Calculated properties

According to r2SCAN+rVV10, P42/nmc tetragonal Hf0.5Zr0.5O2 containing 6.25% titanium on the metal sites (polar-phase (111) in-plane lattice, ε∥ = -3%, this phase in its lowest-energy epitaxial orientation, single quasirandom Hf15Zr15Ti2O64 supercell) (remark: this method missed its lab check; the tetragonal cell is distorted, and is tetragonal only on average) has a ΔE vs. polar Pca21 film of -28.2 meV per formula unit.
According to HSE06 on r2SCAN+rVV10 geometries, ZrO2 with the antipolar Pbca structure (lattice-matched to the polar phase's (001) plane under 0% biaxial strain, in its own preferred orientation by energy) (remark: not checked against measurements) has a ΔE vs. polar Pca21 film of -6.4 meV per formula unit.
At the r2SCAN+rVV10 level, Hf0.5Zr0.5O2 with the monoclinic P21/c structure, Sc acceptors on 6.25% of the cation sublattice, O-site vacancies (1.56%) providing charge compensation (polar-phase (001) in-plane lattice, ε∥ = +3%, this phase in its lowest-energy epitaxial orientation, single quasirandom Hf15Zr15Sc2O63 supercell) (remark: not checked against measurements) shows a ΔE vs. polar Pca21 film of -104.3 meV per formula unit.
According to DFT-LDA, polar orthorhombic (Pca21) HfO2 with Mg on 3.12% of the cation sites and compensating vacancies on 1.56% of the O sites (polar-phase (111) in-plane lattice, ε∥ = +2%, this phase in its lowest-energy epitaxial orientation, single quasirandom Hf31MgO63 supercell) (remark: not checked against measurements) has a ΔE vs. polar Pca21 film of 0.0 meV per formula unit.
According to GGA-PBEsol, tetragonal P42/nmc ZrO2 with Sc substituting 6.25% of the cation sites and charge-compensating vacancies on 1.56% of the O sites (polar-phase (111) in-plane lattice, ε∥ = +2%, this phase in its lowest-energy epitaxial orientation, single quasirandom Zr30Sc2O63 supercell) (remark: the same calculation in r2SCAN+rVV10 missed its lab check; the tetragonal cell is distorted, and is tetragonal only on average) has a ΔE vs. polar Pca21 film of 1.4 meV per formula unit.
At the GGA-PBEsol level, tetragonal P42/nmc ZrO2 with Ba substituting 3.12% of the cation sites and charge-compensating vacancies on 1.56% of the O sites (polar-phase (111) in-plane lattice, ε∥ = -3%, this phase in its lowest-energy epitaxial orientation, single quasirandom Zr31BaO63 supercell) (remark: the same calculation in r2SCAN+rVV10 missed its lab check; the tetragonal cell is distorted, and is tetragonal only on average) shows a ΔE vs. polar Pca21 film of -45.5 meV per formula unit.
According to r²SCAN, o-HfO2 (Pca2₁, polar) (lattice-matched to the polar phase's (001) plane under -2% biaxial strain, in its own preferred orientation by energy) (remark: not checked against measurements) has a ΔE vs. polar Pca21 film of -22.9 meV per formula unit.
According to r²SCAN, Hf0.5Zr0.5O2 + 6.25 at.% Gd (cation basis), orthorhombic Pbca, antipolar, with 1.56% of O sites empty to balance the dopant charge (polar-phase (111) in-plane lattice, ε∥ = 0%, this phase in its lowest-energy epitaxial orientation, single quasirandom Hf15Zr15Gd2O63 supercell) (remark: not checked against measurements) has a ΔE vs. polar Pca21 film of -8.8 meV per formula unit.
At the GGA-PBEsol level, antipolar o-HfO2 (Pbca) with Si substituted at 6.25% of the cation sites (polar-phase (001) in-plane lattice, ε∥ = +1%, this phase in its lowest-energy epitaxial orientation, single quasirandom Hf30Si2O64 supercell) (remark: not checked against measurements; the polar phase is strongly distorted) shows a ΔE vs. polar Pca21 film of 31.0 meV per formula unit.
At the DFT-LDA level, Hf0.5Zr0.5O2 with the monoclinic P21/c structure, Ca acceptors on 3.12% of the cation sublattice, O-site vacancies (1.56%) providing charge compensation (polar-phase (111) in-plane lattice, ε∥ = +2%, this phase in its lowest-energy epitaxial orientation, single quasirandom Zr16Hf15CaO63 supercell) (remark: not checked against measurements) shows a ΔE vs. polar Pca21 film of -9.2 meV per formula unit.
At the GGA-PBEsol level, HfO2 with the monoclinic P21/c structure, Ca acceptors on 3.12% of the cation sublattice, O-site vacancies (1.56%) providing charge compensation (polar-phase (111) in-plane lattice, ε∥ = +2%, this phase in its lowest-energy epitaxial orientation, single quasirandom Hf31CaO63 supercell) (remark: not checked against measurements) shows a ΔE vs. polar Pca21 film of -16.0 meV per formula unit.
According to DFT-LDA, monoclinic (P21/c) ZrO2 with Ge on 6.25% of the cation sites (clamped to the polar phase's (111) plane at 0% biaxial strain, in its own lowest orientation, one quasi-random Zr30Ge2O64 cell) (remark: not checked against measurements; the monoclinic phase is strongly distorted) has a ΔE vs. polar Pca21 film of 29.9 meV per formula unit.
According to r2SCAN+rVV10, polar orthorhombic (Pca21) HfO2 with Sr on 3.12% of the cation sites and compensating vacancies on 1.56% of the O sites (clamped to the polar phase's (001) plane at -3% biaxial strain, in its own lowest orientation, one quasi-random Hf31SrO63 cell) (remark: not checked against measurements) has a ΔE vs. polar Pca21 film of -63.5 meV per formula unit.
According to r²SCAN, ZrO2 + 6.25 at.% Al (cation basis), orthorhombic Pbca, antipolar, with 1.56% of O sites empty to balance the dopant charge (polar-phase (001) in-plane lattice, ε∥ = 0%, this phase in its lowest-energy epitaxial orientation, single quasirandom Zr30Al2O63 supercell) (remark: not checked against measurements) has a ΔE vs. polar Pca21 film of 14.7 meV per formula unit.
According to r²SCAN, antipolar o-HfO2 (Pbca) with Ti substituted at 6.25% of the cation sites (polar-phase (001) in-plane lattice, ε∥ = -1%, this phase in its lowest-energy epitaxial orientation, single quasirandom Hf30Ti2O64 supercell) (remark: not checked against measurements) has a ΔE vs. polar Pca21 film of -19.5 meV per formula unit.
At the HSE06 on r2SCAN+rVV10 geometries level, (Y, Ta):ZrO2, antipolar orthorhombic Pbca, Y/(all cations) = 6.25%, Ta/(all cations) = 6.25% (polar-phase (001) in-plane lattice, ε∥ = 0%, this phase in its lowest-energy epitaxial orientation, single quasirandom Zr28Y2Ta2O64 supercell) (remark: not checked against measurements) shows a ΔE vs. polar Pca21 film of -6.3 meV per formula unit.